First-principles data

PBEsol ΔSCF on r²SCAN+rVV10 geometries gives a Cl atom (bonded to Hf; one of 3 alike) of intact adsorbed HfCl4 on a-HfO2 (6.7 F/nm²) (adsorption density 0.84 nm⁻²) (remark: its lab check passed, but had no case like this; one small patch, and a learned potential made the glass; the surface is metastable, as it has a lower form; a bond of the surface opens) a binding energy Eb of the chlorine 2p3/2 level with respect to the vacuum level of the surface without adsorbates (calibrated to one measured line) of 204.08 eV.
ωB97M-V without VV10//ωB97X-D3(BJ) gives gaseous SeH(hmds) (name: (bis(trimethylsilyl)amido)hydridoselenium) a dipole moment of 0.61 D.
optB88-vdW//rev-vdW-DF2 gives CH3CH2OH* → CH2CH2OH* + H* on Ru(0001) precovered with 9.8 O/nm² (lateral cell area: 1.02 nm²) (remark: the same calculation in rev-vdW-DF2 missed its lab check on clean surfaces' barriers; any barrier to entering the layer is left out) an energy of the activated complex relative to the reactant in the gas phase of -0.18 eV.
r²SCAN molecular dynamics predicts that one impact of a neutral 35 eV Ar atom on initially adsorbate-free p(2×2) asymmetric-dimer Si(100) slab with Cl added at an areal density of 10.2 nm⁻² (perpendicular incidence, target point 0.1 Å from the highest Si, line 1.85 Å from Cl lying 1.0 Å above the top and 0.10 Å from Si lying at the top, substrate at 0 K, snapshot at the projectile's force maximum) (remark: one trajectory, not a mean) has a force F exerted on the projectile of 49.3 eV/Å, a distance between the projectile and the nearest Si atom of 1.49 Å, a projectile depth coordinate measured from the host's highest atom (positive into the solid) of -1.29 Å and a projectile kinetic energy Ek of 5.51 eV.